Simulation summary

- tetragonal (P42/nmc) HfO2 with La on 12.5% of the cation sites and compensating vacancies on 3.12% of the O sites, with the dopants clustered on neighbouring sites, no external stress, supercell composition Hf28La4O62: r²SCAN+rVV10 (remark: the tetragonal cell is distorted, and is tetragonal only on average) ECN(La) 7.5, d_mean(La), bond length 2.439 Å, ECN(Hf) 6.5, d_mean(Hf), bond length 2.131 Å, ECN(O) 3.3, d_mean(O), bond length 2.149 Å
- tetragonal (P42/nmc) ZrO2 with La on 6.25% of the cation sites, Gd on 6.25% of the cation sites and compensating vacancies on 3.12% of the O sites, stress-free, one quasi-random Zr28La2Gd2O62 cell: r²SCAN+rVV10 ECN(La) 7.8, d_mean(La), bond length 2.438 Å, ECN(Zr) 6.8, d_mean(Zr), bond length 2.158 Å, ECN(Gd) 7.5, d_mean(Gd), bond length 2.359 Å
- tetragonal polymorph of ZrO2 (P42/nmc) with 6.25% of its cation sites taken by La and 6.25% by V, zero stress, one Zr28La2V2O64 special quasirandom structure (SQS): r²SCAN+rVV10 ECN(La) 7.8, d_mean(La), bond length 2.421 Å, ECN(Zr) 6.5, d_mean(Zr), bond length 2.146 Å, ECN(V) 4.0, d_mean(V), bond length 1.740 Å
- tetragonal P42/nmc phase of Hf0.5Zr0.5O2 with La (3.12% of cation sites) and Al (3.12% of cation sites), charge-balanced by vacancies on 1.56% of the O sublattice, zero stress, one Hf15Zr15LaAlO63 special quasirandom structure (SQS): r²SCAN+rVV10 (remark: the tetragonal cell is distorted, and is tetragonal only on average) ECN(La) 8.9, d_mean(La), bond length 2.517 Å, ECN(Hf) 6.8, d_mean(Hf), bond length 2.143 Å, ECN(Zr) 6.5, d_mean(Zr), bond length 2.139 Å